Calculated properties

| crystal | case | functional | remark | T_min of the ALD window (scan range 50–400 °C) [°C] | upper edge of the ALD window within the scanned range of 50 to 400 °C [°C] |
|---|---|---|---|---|---|
| thermal ALD of MoSi2 on Mo/Si-terminated tetragonal MoSi2(110) from MoCl5, then SiH3Cl | doses: 10 Pa for 2 s then 100 Pa for 10 s, with 5 s purges | a mean-field microkinetic model on optB88-vdW//rev-vdW-DF2 (worse than guessing on published processes) | this model missed its lab check; some by-products' volatility is assumed; a dose's limit may be the assumed depth at some temperatures | 325 | 400 |